[r2SCAN] AgO₁₄P₄Ru₂ (P1̄), (011̄) surface plane, top layer O, then Ag, P and O: electron work function = 6.00 eV